First-principles data

compound & case & functional & remark & result \\
\hline
a-InGaZnO (In:Ga:Zn = 1:2:1) & O atom (bonded to 2 In, 1 Ga and 1 Zn; 2.64 Å from the defect) at an O vacancy (charge +2; the missing O was bonded to 2 In and 1 Ga; nearest metals Ga at 2.4 Å, In at 2.4 Å, In at 2.4 Å, Zn at 3.0 Å and In at 3.6 Å) & LAK on r²SCAN geometries & such values missed their lab check; a learned potential made the glass & quadrupole coupling C_Q of ¹⁷O -3.95 MHz \\
a-In-Zn-O (cation ratio In:Zn = 1:2) & O atom (bonded to 2 In and 2 Zn; 2.70 Å from the defect) at an O vacancy holding one H (charge -1; as H on metal; the missing O was bonded to 2 In and 2 Zn; nearest metals Zn at 1.9 Å, In at 1.9 Å, Zn at 2.4 Å, In at 2.6 Å and Zn at 3.0 Å) & HSE06 on r²SCAN geometries & such values missed their lab check; a learned potential made the glass; it may ionize in a larger cell; metals trap two of the electrons, and in HSE06 such forms are almost never as stable as charge +1 & quadrupole coupling C_Q of ¹⁷O 1.01 MHz \\
a-InGaZnO (In:Ga:Zn = 10:1:1) & O atom (bonded to 3 In and 1 Zn; to 4 In without the defect; 2.90 Å from the defect) at an O vacancy holding one H (charge -1; as H on metal; the missing O was bonded to 4 In; nearest metals In at 2.0 Å, In at 2.4 Å, Zn at 2.6 Å, In at 2.8 Å and In at 2.8 Å) & LAK on r²SCAN geometries & such values missed their lab check; a learned potential made the glass; it may ionize in a larger cell; metals trap two of the electrons, and in HSE06 such forms are almost never as stable as charge +1; includes a lasting rearrangement of the glass & quadrupole coupling C_Q of ¹⁷O 2.45 MHz \\
a-InGaZnO (In:Ga:Zn = 2:1:2) & O atom (bonded to 2 Ga and 1 Zn; 2.52 Å from the defect) at an O vacancy (charge +2; the missing O was bonded to 2 In and 1 Zn; nearest metals In at 2.2 Å, In at 2.3 Å, Zn at 2.5 Å, Zn at 2.9 Å and Ga at 3.5 Å) & HSE06 on r²SCAN geometries & such values missed their lab check; a learned potential made the glass & quadrupole coupling C_Q of ¹⁷O 5.48 MHz \\
a-InGaZnO (In:Ga:Zn = 1:3:6) & O atom (bonded to 1 In and 3 Zn; 3.58 Å from the defect) at an O vacancy holding one H (charge +1; as H on metal; the missing O was bonded to 1 Ga and 3 Zn; nearest metals Ga at 1.7 Å, Zn at 2.0 Å, Zn at 2.1 Å, Zn at 2.6 Å and Zn at 3.4 Å) & LAK on r²SCAN geometries & such values missed their lab check; a learned potential made the glass & quadrupole coupling C_Q of ¹⁷O -2.63 MHz \\
a-InGaZnO (In:Ga:Zn = 3:1:1) & O atom (bonded to 2 In and 1 Zn; 2.88 Å from the defect) at interstitial H (charge -1; as H on metal; nearest metals Zn at 1.6 Å, In at 1.9 Å, In at 2.3 Å, Zn at 3.0 Å and Zn at 3.5 Å) & HSE06 on r²SCAN geometries & such values missed their lab check; a learned potential made the glass; usually not the lowest form at this charge & quadrupole coupling C_Q of ¹⁷O 4.52 MHz \\
amorphous In-Ga-Zn oxide (In:Ga:Zn = 2:3:1) & O atom (bonded to 2 In, 1 Ga and 1 Zn at 1.98 to 2.21 Å), defect-free, quenched sample 8 & LAK on r²SCAN geometries & such values missed their lab check; a learned potential made the glass & quadrupole coupling C_Q of ¹⁷O -2.60 MHz \\
a-In-Ga-O (cation ratio In:Ga = 1:2) & O atom (bonded to 3 In and 1 Ga at 1.99 to 2.20 Å), defect-free, melt-quenched sample 4 & r²SCAN with semicore states & such values missed their lab check; a learned potential made the glass & quadrupole coupling C_Q of ¹⁷O -1.39 MHz \\
a-Ga-Zn-O (cation ratio Ga:Zn = 1:2) & O atom (bonded to 1 Ga and 2 Zn; 3.10 Å from the defect) at an O vacancy (charge 0; the missing O was bonded to 1 Ga and 3 Zn; nearest metals Zn at 1.4 Å, Ga at 1.7 Å, Zn at 1.9 Å, Zn at 2.4 Å and Zn at 3.4 Å) & HSE06 on r²SCAN geometries & such values missed their lab check; a learned potential made the glass & quadrupole coupling C_Q of ¹⁷O 4.71 MHz \\
a-InGaZnO (In:Ga:Zn = 1:4:1) & O atom (bonded to 3 Ga; 3.25 Å from the defect) at interstitial H (charge +1; as a hydroxyl; nearest metals Ga at 2.5 Å, Ga at 2.6 Å, Ga at 2.6 Å, Ga at 3.1 Å and Ga at 3.2 Å) & LAK on r²SCAN geometries & such values missed their lab check; a learned potential made the glass & quadrupole coupling C_Q of ¹⁷O 5.94 MHz \\
a-In-Ga-O (cation ratio In:Ga = 3:1) & O atom (bonded to 4 In; 2.83 Å from the defect) at an O vacancy holding one H (charge +1; as H on metal; the missing O was bonded to 4 In; nearest metals In at 2.2 Å, In at 2.3 Å, In at 2.3 Å, In at 2.4 Å and In at 3.6 Å) & r2SCAN & such values missed their lab check; a learned potential made the glass & quadrupole coupling C_Q of ¹⁷O -2.00 MHz; field-gradient asymmetry η 0.76 \\
a-In-Zn-O (cation ratio In:Zn = 2:1) & O atom (neighbours Zn at 2.06 Å (which has 4 O), In at 2.17 Å (5 O), In at 2.18 Å (6 O), In at 2.18 Å (5 O); 3.25 Å from the defect) at an O vacancy (charge 0; the missing O was bonded to 3 In and 1 Zn; nearest metals In at 1.6 Å, Zn at 1.8 Å, In at 2.0 Å, In at 2.9 Å and In at 3.7 Å) & r2SCAN & such values missed their lab check; a learned potential made the glass; includes a lasting rearrangement of the glass; the sign means little, as η is near 1 & quadrupole coupling C_Q of ¹⁷O 1.12 MHz; field-gradient asymmetry η 0.97 \\
Ga$_2$O$_3$ (amorphous) & O atom (bonded to 3 Ga; 3.86 Å from the defect) at interstitial H (charge -1; as a hydroxyl; nearest metals Ga at 2.4 Å, Ga at 2.5 Å, Ga at 2.8 Å, Ga at 3.0 Å and Ga at 3.0 Å) & r2SCAN & such values missed their lab check; a learned potential made the glass; metals trap two of the electrons; includes a lasting rearrangement of the glass & quadrupole coupling C_Q of ¹⁷O 6.03 MHz; field-gradient asymmetry η 0.32 \\
a-InGaZnO (In:Ga:Zn = 1:1:2) & O atom (bonded to 2 In and 2 Zn; 3.35 Å from the defect) at interstitial H (charge +1; as a hydroxyl; nearest metals Zn at 2.4 Å, Zn at 2.6 Å, Ga at 2.6 Å, In at 2.8 Å and Ga at 2.8 Å) & HSE06 on r²SCAN geometries & such values missed their lab check; a learned potential made the glass & quadrupole coupling C_Q of ¹⁷O 2.24 MHz \\
a-InGaZnO (In:Ga:Zn = 5:1:3) & O atom (neighbours Ga at 1.83 Å (which has 4 O), In at 2.08 Å (6 O), In at 2.14 Å (5 O), In at 2.34 Å (6 O); 2.61 Å from the defect) at interstitial H (charge -1; as H on metal; nearest metals In at 2.0 Å, In at 2.0 Å, Zn at 2.6 Å, Zn at 3.0 Å and Ga at 3.2 Å) & r2SCAN & such values missed their lab check; a learned potential made the glass; usually not the lowest form at this charge; the sign means little, as η is near 1 & quadrupole coupling C_Q of ¹⁷O -2.87 MHz; field-gradient asymmetry η 0.97 \\
amorphous In-Ga oxide (In:Ga = 1:5) & O atom (bonded to 3 Ga at 1.82 to 1.96 Å) (the lower in coupling of 2 such), defect-free, quenched sample 5 & r²SCAN with semicore states & such values missed their lab check; a learned potential made the glass & quadrupole coupling C_Q of ¹⁷O 4.20 MHz \\
amorphous Ga-Zn oxide (Ga:Zn = 2:1) & O atom (bonded to 2 Ga and 1 Zn; 2.95 Å from the defect) at an O vacancy (charge 0; the missing O was bonded to 3 Ga; nearest metals Ga at 1.6 Å, Ga at 1.7 Å, Zn at 3.4 Å, Zn at 3.4 Å and Ga at 3.5 Å) & LAK on r²SCAN geometries & such values missed their lab check; a learned potential made the glass; includes a lasting rearrangement of the glass & quadrupole coupling C_Q of ¹⁷O 5.13 MHz \\
a-Ga-Zn-O (cation ratio Ga:Zn = 5:1) & O atom (bonded to 3 Ga; 3.60 Å from the defect) at interstitial H (charge +1; as a hydroxyl; nearest metals Ga at 2.5 Å, Ga at 2.6 Å, Ga at 2.6 Å, Ga at 2.7 Å and Ga at 3.3 Å) & LAK on r²SCAN geometries & such values missed their lab check; a learned potential made the glass; includes a lasting rearrangement of the glass & quadrupole coupling C_Q of ¹⁷O -4.48 MHz \\
a-In-Zn-O (cation ratio In:Zn = 5:1) & O atom (bonded to 3 In and 1 Zn; to 3 In without the defect; 3.32 Å from the defect) at interstitial H (charge -1; as H on metal; nearest metals In at 1.9 Å, In at 2.0 Å, Zn at 2.7 Å, In at 2.9 Å and In at 3.5 Å) & r2SCAN & such values missed their lab check; a learned potential made the glass; usually not the lowest form at this charge; includes a lasting rearrangement of the glass & quadrupole coupling C_Q of ¹⁷O -3.14 MHz; field-gradient asymmetry η 0.61 \\
a-In-Ga-O (cation ratio In:Ga = 2:1) & O atom (bonded to 3 In; to 3 In and 1 Ga without the defect; 2.35 Å from the defect) at an O vacancy (charge +2; the missing O was bonded to 2 In and 1 Ga; nearest metals Ga at 2.0 Å, In at 2.2 Å, In at 2.6 Å, In at 3.0 Å and Ga at 3.4 Å) & LAK on r²SCAN geometries & such values missed their lab check; a learned potential made the glass & quadrupole coupling C_Q of ¹⁷O 2.24 MHz \\
a-InGaZnO (In:Ga:Zn = 2:1:3) & O atom (bonded to 2 In and 2 Zn; 2.50 Å from the defect) at an O vacancy holding two H (charge +2; as one H on metal and a hydroxyl; the missing O was bonded to 4 In; nearest metals In at 2.2 Å, In at 2.2 Å, In at 2.5 Å, Zn at 3.0 Å and In at 3.1 Å) & HSE06 on r²SCAN geometries & such values missed their lab check; a learned potential made the glass; includes a lasting rearrangement of the glass & quadrupole coupling C_Q of ¹⁷O -2.24 MHz \\
a-In-Zn-O (cation ratio In:Zn = 1:3) & O atom (bonded to 3 In and 1 Zn; 3.12 Å from the defect) at an O vacancy (charge +2; the missing O was bonded to 2 In and 2 Zn; nearest metals In at 2.4 Å, In at 2.5 Å, Zn at 2.5 Å, Zn at 2.9 Å and Zn at 2.9 Å) & LAK on r²SCAN geometries & such values missed their lab check; a learned potential made the glass & quadrupole coupling C_Q of ¹⁷O -4.38 MHz \\
a-In-Zn-O (cation ratio In:Zn = 1:1) & O atom (bonded to 2 In and 2 Zn; 3.41 Å from the defect) at interstitial H (charge -1; as a hydroxyl; nearest metals In at 2.5 Å, In at 2.5 Å, In at 2.7 Å, Zn at 2.8 Å and In at 2.9 Å) & r2SCAN & such values missed their lab check; a learned potential made the glass; it may ionize in a larger cell; metals trap two of the electrons, and in HSE06 such forms are almost never as stable as charge +1 & quadrupole coupling C_Q of ¹⁷O 4.48 MHz; field-gradient asymmetry η 0.61 \\
amorphous Ga-Zn oxide (Ga:Zn = 1:5) & O atom (bonded to 4 Zn; 3.88 Å from the defect) at interstitial H (charge +1; as a hydroxyl; nearest metals Zn at 2.5 Å, Ga at 2.5 Å, Zn at 2.5 Å, Zn at 2.6 Å and Zn at 2.7 Å) & LAK on r²SCAN geometries & such values missed their lab check; a learned potential made the glass & quadrupole coupling C_Q of ¹⁷O -1.51 MHz \\